Simulation summary

r2SCAN with the gap of HSE06, with independent particles gives GaNb2O16ScTi4 (P2, #3) a film extinction coefficient at 193 nm of 1.68 and an optical constant n of the film at a wavelength of 193 nm of 2.33. r2SCAN, with independent particles predicts that Ba3MoN3 (P63/m, #176) has a film extinction coefficient at 193 nm of 1.24 and an optical constant n of the film at a wavelength of 193 nm of 1.76.